Simulation summary

When Ba2CoZnN [#123] is calculated with DFT (PBEsol), the C33 is 239.4 GPa, the C44 is 22.93 GPa, the ν (Hill average) is 0.288, the vL (polycrystal) is 4.067 km s⁻¹, the polycrystalline shear wave velocity is 2.217 km s⁻¹ and the Debye temperature from elastic wave velocities is 260.1 K.
We ran r2SCAN meta-GGA on GeSi4 [#141] and found that its C33 is 159.9 GPa, its C44 is 79.45 GPa, its ν (Hill average) is 0.208, its calculated Vickers hardness (empirical relation) is 10.07 GPa, its vL (polycrystal) is 7.794 km s⁻¹ and its polycrystalline shear wave velocity is 4.731 km s⁻¹. Experiment gives Si0.8Ge0.2 (alloy, Fd-3m) a Poisson's ratio of 0.235 (polycrystal, n-type, ball milled and hot pressed) and a nanoindentation hardness of 13.7 GPa (polycrystal, n-type, ball milled, spark plasma sintered).
When ZrNbAg12Sb2 [#139] (in the ZrNbPd12Sb2 lattice) is calculated with DFT (PBEsol), the C33 is 276.4 GPa, the C44 is 79.97 GPa and the ν (Hill average) is 0.415.
When AgTl5 [P4/mmm] is calculated with r2SCAN meta-GGA, the C33 is 39.22 GPa, the C44 is 7.23 GPa, the ν (Hill average) is 0.442, the vL (polycrystal) is 1.897 km s⁻¹, the polycrystalline shear wave velocity is 0.614 km s⁻¹ and the Debye temperature from elastic wave velocities is 68.72 K.
We ran DFT (PBEsol) on Hf2ZrSiSe8 [#111] and found that its C33 is 139.6 GPa, its C44 is 13.08 GPa, its median optical excitation energy is 2.502 eV, its ν (Hill average) is 0.398, its vL (polycrystal) is 4.167 km s⁻¹ and its polycrystalline shear wave velocity is 1.716 km s⁻¹.
When Fe6IrAl [#166] is calculated with r2SCAN meta-GGA, the C33 is 339.6 GPa, the C44 is 61.53 GPa, the highest spin moment of any atom is 3.009 Bohr magnetons, the ν (Hill average) is 0.316, the vL (polycrystal) is 5.458 km s⁻¹ and the polycrystalline shear wave velocity is 2.831 km s⁻¹.
When ScInCr2O8 [#164] is calculated with DFT (PBEsol), the C33 is 33.06 GPa, the C44 is 15.64 GPa, the ν (Hill average) is 0.285, the vL (polycrystal) is 4.172 km s⁻¹, the polycrystalline shear wave velocity is 2.286 km s⁻¹ and the Debye temperature from elastic wave velocities is 302.3 K.
We ran rVV10 on MoW3Se7Te [#156] and found that its C33 is 55.24 GPa, its C44 is 14.45 GPa and its ν (Hill average) is 0.232.
We ran HSE06 hybrid DFT on MoIr3Si5 [#156] and found that its C33 is 368.9 GPa, its C44 is 58.11 GPa, its ν (Hill average) is 0.365, its vL (polycrystal) is 5.650 km s⁻¹, its polycrystalline shear wave velocity is 2.606 km s⁻¹ and its Debye temperature from elastic wave velocities is 350.2 K.
When HfCoIn5 [P4/mmm] is calculated with r2SCAN meta-GGA, the C33 is 145.7 GPa, the C44 is 30.93 GPa, the ν (Hill average) is 0.321, the vL (polycrystal) is 3.898 km s⁻¹, the polycrystalline shear wave velocity is 2.000 km s⁻¹ and the Debye temperature from elastic wave velocities is 242.9 K.
When Zn2SnSiO6 [#146] is calculated with HSE06 hybrid DFT, the C33 is 335.2 GPa, the C44 is 104.1 GPa, the ν (Hill average) is 0.292, the vL (polycrystal) is 7.752 km s⁻¹, the polycrystalline shear wave velocity is 4.204 km s⁻¹ and the Debye temperature from elastic wave velocities is 653.2 K.
We ran r2SCAN meta-GGA on CaIr2Al7 [#139] and found that its C33 is 151.8 GPa, its C44 is 59.98 GPa, its ν (Hill average) is 0.272, its vL (polycrystal) is 5.471 km s⁻¹, its polycrystalline shear wave velocity is 3.063 km s⁻¹ and its Debye temperature from elastic wave velocities is 388.5 K.
When CaBi2HfO6 [R3] is calculated with DFT (PBEsol), the C33 is 113.7 GPa, the C44 is 39.47 GPa, the ν (Hill average) is 0.342, the vL (polycrystal) is 4.167 km s⁻¹, the polycrystalline shear wave velocity is 2.041 km s⁻¹ and the Debye temperature from elastic wave velocities is 279.1 K.
We ran r2SCAN meta-GGA on MgHf2B6 [P6/mmm] (on the lattice of MgTi2B6) and found that its C33 is 603.6 GPa, its C44 is 282.6 GPa, its ν (Hill average) is 0.171, its vL (polycrystal) is 8.641 km s⁻¹, its polycrystalline shear wave velocity is 5.445 km s⁻¹ and its Debye temperature from elastic wave velocities is 864.5 K.
We ran HSE06 hybrid DFT on W2AlC [#194] and found that its C33 is 409.3 GPa, its C44 is 142.4 GPa, its ν (Hill average) is 0.263, its vL (polycrystal) is 5.630 km s⁻¹, its polycrystalline shear wave velocity is 3.193 km s⁻¹ and its Debye temperature from elastic wave velocities is 448.0 K.
We ran BEEF-vdW on L12-ordered Fe3Pt and found that its C33 is 175.2 GPa, its C44 is 51.49 GPa and its highest spin moment of any atom is 2.757 Bohr magnetons. In experiments on it, the ordered moment is 2.7 μB (ordered fcc, for Fe).